Calculated properties

Q: What does LAK on r2SCAN geometries give for an O atom (bonded to 4 In at 2.07 to 2.32 Å) in a-In–Ga–Zn–O with cation ratio In:Ga:Zn = 5:1:6 (quenched, defect-free, sample ID 3) (remark: such values missed their lab check; a learned potential made the glass; the sign means little, as η is near 1)?
A: The ¹⁷O C_Q is -1.53 MHz.

Task: estimate the r2SCAN result for an O atom (bonded to 1 In, 1 Ga and 2 Zn; 3.98 Å from the defect) at interstitial H (charge +1; as a hydroxyl; nearest metals Zn at 2.3 Å, Ga at 2.4 Å, Zn at 2.8 Å, Zn at 2.9 Å and Zn at 3.1 Å) in a-InGaZnO4 at a low density of 5.53 g/cm³ (remark: such values missed their lab check; a learned potential made the glass; the sign means little, as η is near 1).
Answer: ¹⁷O C_Q -2.52 MHz and asymmetry ηQ of the quadrupole coupling tensor 0.90

Task: estimate the HSE06 on r2SCAN geometries result for an O atom (bonded to 3 Ga; 3.45 Å from the defect) at an O vacancy holding two H (charge +2; as one H on metal and a hydroxyl; the missing O was bonded to 3 Ga; nearest metals Ga at 1.8 Å, Ga at 1.9 Å, Ga at 2.2 Å, Ga at 2.8 Å and Ga at 2.9 Å) in amorphous Ga2O3 (remark: such values missed their lab check; a learned potential made the glass).
Answer: ¹⁷O C_Q 6.08 MHz

Task: estimate the r2SCAN result for an O atom (bonded to 2 In and 2 Zn; 3.47 Å from the defect) at interstitial H (charge -1; as a hydroxyl; nearest metals Zn at 2.6 Å, In at 2.7 Å, In at 2.8 Å, Zn at 2.9 Å and In at 3.1 Å) in amorphous In-Zn oxide (In:Zn = 2:1) (remark: such values missed their lab check; a learned potential made the glass; it may ionize in a larger cell; metals trap two of the electrons, and in HSE06 such forms are almost never as stable as charge +1).
Answer: ¹⁷O C_Q 3.17 MHz and asymmetry ηQ of the quadrupole coupling tensor 0.15

Task: estimate the HSE06 on r2SCAN geometries result for an O atom (bonded to 2 In, 1 Ga and 1 Zn; 3.92 Å from the defect) at interstitial H (charge -1; as H on metal; nearest metals Ga at 1.7 Å, Zn at 1.7 Å, Ga at 2.5 Å, Zn at 2.7 Å and Ga at 3.0 Å) in amorphous In-Ga-Zn oxide (In:Ga:Zn = 1:2:1) (remark: such values missed their lab check; a learned potential made the glass; usually not the lowest form at this charge; includes a lasting rearrangement of the glass).
Answer: ¹⁷O C_Q -1.55 MHz

Q: What does r2SCAN with semicore states give for an O atom (bonded to 3 In and 1 Ga at 1.82 to 2.28 Å) in amorphous ternary oxide containing indium and gallium in a mole ratio of 3 to 1 (quenched, defect-free, sample ID 2) (remark: such values missed their lab check; a learned potential made the glass)?
A: The ¹⁷O C_Q is 2.75 MHz.

Q: What does r2SCAN give for an O atom (bonded to 3 Ga and 1 Zn; 3.50 Å from the defect) at an O vacancy (charge 0; the missing O was bonded to 1 In and 2 Ga; nearest metals Ga at 1.5 Å, Ga at 1.5 Å, In at 2.3 Å, Ga at 2.7 Å and Ga at 3.5 Å) in a-In–Ga–Zn–O with cation ratio In:Ga:Zn = 2:3:1 (remark: such values missed their lab check; a learned potential made the glass)?
A: The ¹⁷O C_Q is 2.63 MHz and the asymmetry ηQ of the quadrupole coupling tensor is 0.67.

Q: What does r2SCAN give for an O atom (bonded to 1 Ga and 3 Zn; 2.32 Å from the defect) at interstitial H (charge -1; as a hydroxyl; nearest metals Zn at 2.2 Å, In at 2.5 Å, In at 2.6 Å, Ga at 2.7 Å and Zn at 2.7 Å) in amorphous In-Ga-Zn oxide (In:Ga:Zn = 2:2:1) (remark: such values missed their lab check; a learned potential made the glass; metals trap two of the electrons, and in HSE06 such forms are almost never as stable as charge +1; includes a lasting rearrangement of the glass)?
A: The ¹⁷O C_Q is -2.02 MHz and the asymmetry ηQ of the quadrupole coupling tensor is 0.85.

Q: What does LAK on r2SCAN geometries give for an O atom (bonded to 4 Zn; 3.40 Å from the defect) at interstitial H (charge -1; as H on metal; nearest metals Zn at 1.7 Å, In at 1.8 Å, In at 2.7 Å, Zn at 3.3 Å and In at 3.4 Å) in a-In–Ga–Zn–O with cation ratio In:Ga:Zn = 1:3:6 (remark: such values missed their lab check; a learned potential made the glass; usually not the lowest form at this charge)?
A: The ¹⁷O C_Q is -1.68 MHz.

Q: What does HSE06 on r2SCAN geometries give for an O atom (bonded to 4 Zn at 1.92 to 1.95 Å) in amorphous ternary oxide containing gallium and zinc in a mole ratio of 1 to 5 (quenched, defect-free, sample ID 2) (remark: such values missed their lab check; a learned potential made the glass)?
A: The ¹⁷O C_Q is 2.35 MHz.

Q: What does HSE06 on r2SCAN geometries give for an O atom (bonded to 2 In and 2 Zn at 2.00 to 2.17 Å) in amorphous ternary oxide containing indium and zinc in a mole ratio of 5 to 1 (quenched, defect-free, sample ID 2) (remark: such values missed their lab check; a learned potential made the glass)?
A: The ¹⁷O C_Q is -2.04 MHz.

Task: estimate the r2SCAN result for an O atom (bonded to 2 In and 2 Ga; 3.98 Å from the defect) at an O vacancy holding one H (charge -1; as H on metal; the missing O was bonded to 3 In and 1 Ga; nearest metals Ga at 1.6 Å, In at 1.7 Å, In at 2.3 Å, In at 2.5 Å and Ga at 3.7 Å) in a-In–Ga–Zn–O with cation ratio In:Ga:Zn = 3:2:1 (remark: such values missed their lab check; a learned potential made the glass; it may ionize in a larger cell; metals trap two of the electrons, and in HSE06 such forms are almost never as stable as charge +1).
Answer: ¹⁷O C_Q 2.72 MHz and asymmetry ηQ of the quadrupole coupling tensor 0.53